* ScBiSe2Te, 2D slab, two monolayers in the same orientation, tellurium above selenium: DFT (LDA) (remark: doubtful) electron affinity 4.07 eV
* SiSSe, 2D slab, 180°-twisted bilayer, Se-on-Se stacking: LDA+SOC (remark: doubtful) electron affinity 5.77 eV
* InSbSe2Te, sheet, two layers, parallel, Te over a deeper Se: RPBE+D3 (remark: doubtful) electron affinity 5.45 eV
* Bi2SeTe2, 2D slab, 180°-twisted bilayer, Te-on-Te stacking: DFT (LDA) (remark: doubtful) electron affinity 5.23 eV
* InGaSe2, 2D slab, 180°-twisted bilayer, Se-on-Ga stacking: PBEsol+D3(BJ) (remark: doubtful) electron affinity 4.27 eV
* GeC, 2D slab, two monolayers in the same orientation, carbon above germanium: DFT (LDA) (remark: doubtful) electron affinity 3.23 eV
* SnSSe, 2D slab, two monolayers in the same orientation, sulfur above selenium: r2SCAN+D3(BJ) (remark: doubtful) electron affinity 5.05 eV
* MoSSe, 2D slab, two monolayers in the same orientation, selenium above sulfur: PBE+D3(BJ) (remark: doubtful) electron affinity 4.95 eV
* MoTe2, sheet: hybrid DFT (HSE06) electron affinity 3.58 eV
* Bi2Te3, 2D slab: r2SCAN+D3(BJ) electron affinity 4.21 eV
* CdCl2, sheet: DFT (LDA) electron affinity 4.46 eV
* InGaTe2, 2D slab, 180°-twisted bilayer, Te-on-In stacking: PBEsol+D3 (remark: doubtful) electron affinity 4.17 eV